Calculated properties

LaScTl2Se4 (P2/m, monoclinic), zinc substituting for thallium (site 2 of 2), substituted fraction x = 1/8; MS-B86bl; net spin moment of the cell 1 μB; largest spin moment on one atom 0.238 μB
NbNi2 (Fd-3m, cubic), hafnium substituting for niobium, substituted fraction x = 1/8; WC (remark: doubtful); net spin moment of the cell 2.284 μB
KTlS3 (Cc, monoclinic), nitrogen substituting for sulfur (next to 2 S), substituted fraction x = 1/18; HLE17; net spin moment of the cell 1.004 μB; largest spin moment on one atom 0.482 μB
MgCdZnS3 (Cm, monoclinic), neutral magnesium-site vacancy, 36-atom supercell; r2SCAN+D3(BJ)-ATM; net spin moment of the cell 1.992 μB; largest spin moment on one atom 0.315 μB
SiO2 (P212121, orthorhombic), zinc substituting for silicon (site 2 of 2), substituted fraction x = 1/8; PBEsol+U; net spin moment of the cell 2 μB; largest spin moment on one atom 0.349 μB
ordered Mg0.5Cd0.5S0.75Se0.25 (R3m, rhombohedral), neutral magnesium-site vacancy (next to 3 S and 1 Se), 32-atom supercell; r2SCAN (remark: doubtful: the moment doesn't fit the electron count, so bands are partly filled on this k-mesh); net spin moment of the cell 1.556 μB; largest spin moment on one atom 0.345 μB
La2BiFeO6 (R3, rhombohedral), neutral bismuth-on-lanthanum antisite defect (site 2 of 2), 30-atom supercell; PBEsol; net spin moment of the cell 15 μB; largest spin moment on one atom 3.891 μB
TaNbO5 (Cc, monoclinic), neutral interstitial hydrogen atom, 28-atom supercell; LDA; net spin moment of the cell 1 μB; largest spin moment on one atom 0.503 μB
kagome-staircase Ni3V2O8, aluminum substituting for vanadium, substituted fraction x = 1/4; SOGGA; net spin moment of the cell 9.999 μB; largest spin moment on one atom 1.460 μB
SrCuO6I (P312, trigonal), neutral interstitial hydrogen atom, 27-atom supercell; PBEsol (remark: doubtful: two programs disagree under PBEsol); net spin moment of the cell 5 μB; largest spin moment on one atom 0.898 μB
ordered Sc0.125In0.75Al0.125N (C2/m, monoclinic), neutral indium-site vacancy (site 2 of 3), 32-atom supercell; r2SCAN; net spin moment of the cell 3 μB; largest spin moment on one atom 0.436 μB
In6P3AsSb2 (Pm, monoclinic), neutral indium-site vacancy (site 4 of 6), 24-atom supercell; GAM (remark: doubtful); net spin moment of the cell 0.044 μB; largest spin moment on one atom 0.009 μB
CaMo6Te6 (P-6, hexagonal), neutral molybdenum self-interstitial, 26-atom supercell; r2SCAN; net spin moment of the cell 3.972 μB; largest spin moment on one atom 3.537 μB
Ba4HfO6 (R-3c, rhombohedral), antimony substituting for hafnium, substituted fraction x = 1/4; LDA; net spin moment of the cell 0.993 μB; largest spin moment on one atom 0.200 μB
CdHg2SeTe2 (I-4m2, tetragonal), antimony substituting for tellurium, substituted fraction x = 1/10; r2SCAN+D4 (remark: doubtful); net spin moment of the cell 0.250 μB; largest spin moment on one atom 0.037 μB
Al5Sb3Te3 (Pm, monoclinic), phosphorus substituting for tellurium (2-fold site), substituted fraction x = 1/9; r2SCAN+rVV10; net spin moment of the cell 1 μB; largest spin moment on one atom 0.415 μB